Q: What does r²SCAN with semicore states give for an O atom (bonded to 2 Ga and 1 Zn at 1.83 to 1.96 Å) in low-density a-InGaZnO4 model with ρ = 5.24 g·cm⁻³ (pristine, quenched model 2) (remark: such values missed their lab check; a learned potential made the glass)?
A: The ¹⁷O quadrupolar coupling constant C_Q is -4.46 MHz.

Task: estimate the GGA-PBEsol result for the band of the antisymmetric Ge-H stretch of GeH3 bonded to Ge (2 modes per cell) at the reacting site after the step GeH4(g) → GeH3* + H* (at the two atoms of one dimer (bare Ge and bare Ge)) on otherwise H-terminated Si(001)-2×1 (A_cell = 2.4 nm²) (remark: the product may have lower forms).
Answer: ω_harm (intensity-weighted mean) 2087 cm⁻¹

Task: estimate the r²SCAN result for a Pt interstitial defect (Pt_i) in wurtzite GaN (space group P6_3mc, No. 186) (total magnetization (μB): 1 for q = +1, 0 for q = 0) (remark: such values missed their lab check).
Answer: PL FWHM (0 K, electron capture, initial charge +1) 0.39 eV

Task: estimate the r²SCAN-D4//ωB97X-D3(BJ) result for the gas-phase dissociation MoF3Cl → MoF3 + Cl (remark: not checked against measurements).
Answer: bond dissociation energy at 0 K 3.53 eV

Task: estimate the r²SCAN result for fluorine substituting for oxygen in amorphous indium gallium zinc oxide (In:Ga:Zn = 3:1:2) (at an O site originally bonded to Zn at 1.94 Å, Ga at 1.95 Å, Zn at 2.06 Å, In at 2.24 Å, Fermi level at the conduction band minimum, against ½F2 and ½O2) (remark: a learned potential made the glass; not checked against measurements; one site in one model; may include the glass's own relaxation).
Answer: energy required to form the defect in charge state +1 -0.79 eV

Task: estimate the r²SCAN+rVV10 result for CuInP2S6-type monolayer CuInP2S6 (ε_xx = ε_yy = +1%, non-polar configuration with a and b of the polar phase) (remark: not checked against measurements).
Answer: relative energy with respect to the polar structure 286.83 meV per 10-atom cell

Q: What does LAK ΔSCF on r²SCAN geometries give for an O atom (neighbours Zn at 1.83 Å (which has 3 O), Ga at 1.85 Å (4 O), Zn at 1.95 Å (5 O); 3.5 Å from the defect) at an O vacancy holding one H (charge +1; as H on metal; the missing O was bonded to 1 Ga and 2 Zn; nearest metals Ga at 1.8 Å, Zn at 2.0 Å, Zn at 2.5 Å, Zn at 3.5 Å and Zn at 3.7 Å) in amorphous In-Ga-Zn oxide (In:Ga:Zn = 1:1:2) (remark: not checked against measurements; a learned potential made the glass; without the cell's charged background, about 0.2 eV higher per unit of positive charge)?
A: The O 1s core-level binding energy shift relative to the O average in the defect-free film is -0.13 eV.

Task: estimate the HSE06 + Boltzmann transport with a constant mean free path result for KAu4Sn2 intermetallic (space group I-4c2, No. 120) (DFT-r2SCAN optimised crystal structure) (remark: not checked against measurements).
Answer: orbital magnetoresistance with the field perpendicular to the current (three-axis average, field × mean free path = 100 T nm) 5.0 %, orbital magnetoresistance with the field perpendicular to the current (three-axis average, field × mean free path = 1000 T nm) 86 %, longitudinal orbital MR (three-axis average, field × mean free path = 100 T nm) 1.7 % and longitudinal orbital MR (three-axis average, field × mean free path = 1000 T nm) 24 %

Q: What does RPBE//rev-vdW-DF2 give for the reaction Al(C2H5)(Cp)* → Al(C2H5)* + (Cp)* on Al/Rh-terminated RhAl(110) (remark: this method puts whole depositions too far uphill)?
A: The energy change of the surface reaction, each species adsorbed on its own is -0.19 eV.

Task: estimate the r²SCAN+rVV10 result for vacancy-compensated Mg-doped Pca2₁ ZrO2, Mg on 6.25% of cation sites and vacancies on 3.12% of O sites (0 GPa, Zr30Mg2O62 quasirandom supercell, single configuration, single domain, 1-axis on the long axis, 3-axis on the polarization vector as defined from cubic fluorite) (remark: not checked against measurements).
Answer: elastic constant C11 317 GPa, elastic constant C22 377 GPa, elastic constant C33 379 GPa, elastic constant C23 129 GPa, elastic constant C13 96 GPa and elastic constant C12 135 GPa

Q: What does transition-state theory on optB88-vdW//r²SCAN+rVV10 give for the reaction [C2H5O]* + Hf(NMe2)4 → NMe2* + [C2H5O]Hf(NMe2)3 (Hf(NMe2)4 = tetrakis(dimethylamido)hafnium) at a full inhibitor layer of ethanol (bound by EtOH + OH* → C2H5O* + H2O; 5.4 per nm²) on amorphous Al2O3 film surface with an areal OH density of 7.2/nm² (A = 1.11 nm², P = 10 Pa) (remark: not checked against measurements; from a constrained structure, not a true saddle; one patch of a glass that a learned potential made; the products lie above the transition state; the slab has a lower form; with estimated vibrations)?
A: The activation energy of the reaction from the adsorbed state, from the local Arrhenius slope at 250 °C is 1.18 eV, the common logarithm of the forward reaction rate coefficient (per second, from the adsorbed state) at 250 °C is -1.4 and the base-10 logarithm of the reactive sticking coefficient, 250 °C is -11.4.

Q: What does ωB97M-V//ωB97X-D3(BJ) give for the gas-phase dissociative electron attachment e⁻ + i-C3F7OCH3 → (CF3)2CFOCH2⁻ (rearranged) + H (parent molecule: heptafluoroisopropyl methyl ether) (remark: not checked against measurements)?
A: The thermochemical threshold at 0 K is 1.54 eV.

Task: estimate the a collision-limit estimate on r²SCAN-D4//PBE0-D3(BJ) result for the gas-phase reaction Y(vinyl)3 → Y(vinyl)2 + vinyl (remark: not checked against measurements).
Answer: log10 of the upper limit to the high-pressure-limit rate constant (s⁻¹) at 200 °C -16.2, log10 of the upper limit to the high-pressure-limit rate constant (s⁻¹) at 300 °C -10.1 and log10 of the upper limit to the high-pressure-limit rate constant (s⁻¹) at 400 °C -5.7

Q: What does r²SCAN ΔSCF on r²SCAN+rVV10 geometries give for a surface Ni atom (bonded to 5 Si, and to Zr of the adsorbate; 1.3 Å below the adsorbate-free surface's top heavy atom) beside intact adsorbed ZrCl4 on bare NiSi(010), in the setting Pnma, whose b is the shortest axis (coverage 0.89 per nm²) (remark: its lab check passed, but had no case like this; the thin slab distorts; the surface is metastable, as it has a lower form; its calibration, in a metal, may not carry over; a bond of the surface opens)?
A: The Fermi-referenced Ni 2p3/2 XPS binding energy calibrated to a single measured peak is 853.27 eV.

Q: What does r²SCAN give for cobalt at the (10-13)[1-210] symmetric tilt grain boundary in hcp ruthenium (Γ = 1/0.67 atoms/nm²) (remark: not checked against measurements; the host has moments that may be an artifact)?
A: The E(solute at its most stable site on either fracture surface) − E(solute on a substitutional site in bulk Ru) is -0.80 eV.

Task: estimate the r²SCAN+rVV10 result for wurtzite AlN with Mg on 8.33% of the cation sites and Hf on 8.33% of the cation sites ((0001) film at -2% biaxial strain, one quasi-random Al40Mg4Hf4N48 cell).
Answer: mean Bader charge on Al atoms 2.50 e, mean Bader charge on Mg atoms 1.69 e, mean Bader charge on Hf atoms 2.31 e and mean Bader charge on N atoms -2.42 e